Computed values

compound; symmetry; case; theory; remark; result
Al3P2As; Cm; -; HSE06; -; computed bandgap energy 2.1 eV
K3RbBeAs2; R3m; -; r2SCAN+D3(BJ); -; formation energy -0.5 eV per atom
In3ZnSbTe4; #1; -; AM05; doubtful: it includes the strain energy of another functional's geometry; formation energy -0.3 eV per atom
Zn3PI3; #6; -; PBEsol; -; computed bandgap energy 2.0 eV
GaInLi2Se4; #82; uniaxial strain ε = +2% along [001]; rev-vdW-DF2; -; average volume per atom 25 Å^3/atom
CsKBaMnBr6; P3m1; -; LDA; -; largest single-site spin moment (m_max) 4.268 μB
SrNa2SbF; #123; -; GW (G0W0@PBEsol); -; computed smallest valence-to-conduction band gap at the same k-point 1.930 eV
Pt3K2Te4; #69; -; LDA; doubtful: it relaxed to a cell whose proportions differ from the given one's by over 8%; average volume per atom 27 Å^3/atom
GaRhZr4; #97; -; HSE12s; -; computed bandgap energy 0.0 eV
W3Ti2C2N3; #187; -; MACE-MPA-0 (machine-learned potential); without LO-TO splitting; maximum zone-center phonon frequency (no LO-TO splitting) 498 cm⁻¹
LuSr2AsO6; #225; -; mBEEF; -; average electron effective mass 0.39 m_0
ZnPt2Rh; #119; -; PBEsol+DMFT; -; "largest long-lived d-shell local moment in the paramagnetic state 0.181 μB; highest instantaneous on-site magnetic moment of the d electrons 1.213 μB; quasiparticle mass enhancement 1/Z 1.107"
InTl2KF4; #6; -; MS0; doubtful: the cell and its end members may not have kept one structure; mixing enthalpy with respect to Pm KTl3F4 and Pm KIn3F4 -5.635 meV per atom
CoLaBaO4; #107; -; MACE-MPA-0 (machine-learned potential); without LO-TO splitting; maximum zone-center phonon frequency (no LO-TO splitting) 419 cm⁻¹
Ni6GaAs; P4/mmm; -; HSE12s; -; density of states N(E) averaged over approximately EF ± 0.2 eV 0.428 states/eV per atom
AlGa5N2Sb4; #156; -; r2SCAN; -; formation energy 0.1 eV per atom